Formula & Space group & Functional & Result \\
\hline
BaSr2Ga2 & Cmc21 & r²SCAN+rVV10 & stiffness coefficient c44 10.0 GPa; stiffness coefficient c55 15.6 GPa; stiffness coefficient c66 3.5 GPa \\
Sr2PdCu3Ga4 & P-4m2 & r²SCAN & stiffness coefficient c11 112 GPa; stiffness coefficient c12 32.5 GPa; stiffness coefficient c13 65.2 GPa; stiffness coefficient c33 93.8 GPa; stiffness coefficient c44 35.4 GPa; stiffness coefficient c66 22.7 GPa \\
C4H2N5NaO & P2_1/c & r²SCAN+rVV10 & stiffness coefficient c44 6.6 GPa; stiffness coefficient c55 5.2 GPa; stiffness coefficient c66 5.0 GPa; stiffness coefficient c15 -0.3 GPa; stiffness coefficient c25 1.2 GPa; stiffness coefficient c35 -11.4 GPa \\
Sr3PdIn3Sn2 & P-62m & r²SCAN & stiffness coefficient c11 76.3 GPa; stiffness coefficient c12 29.5 GPa; stiffness coefficient c13 28.9 GPa; stiffness coefficient c33 82.1 GPa; stiffness coefficient c44 39.0 GPa \\
Y2ScGa2 & C2/m & r²SCAN & stiffness coefficient c44 53.3 GPa; stiffness coefficient c55 52.0 GPa; stiffness coefficient c66 58.0 GPa; stiffness coefficient c15 -1.2 GPa; stiffness coefficient c25 4.9 GPa; stiffness coefficient c35 -3.4 GPa \\
Sc5PtCu4 & P4/mmm & r²SCAN & stiffness coefficient c11 151 GPa; stiffness coefficient c12 83.8 GPa; stiffness coefficient c13 77.4 GPa; stiffness coefficient c33 158 GPa; stiffness coefficient c44 51.7 GPa; stiffness coefficient c66 53.4 GPa \\
Cu5Al & C2/m & r²SCAN & stiffness coefficient c46 0.4 GPa \\
BaAg2MnV2O8 & P-3 & r²SCAN+U & stiffness coefficient c11 146 GPa; stiffness coefficient c12 85.7 GPa; stiffness coefficient c13 59.2 GPa; stiffness coefficient c33 110 GPa; stiffness coefficient c44 29.4 GPa; stiffness coefficient c14 -6.4 GPa \\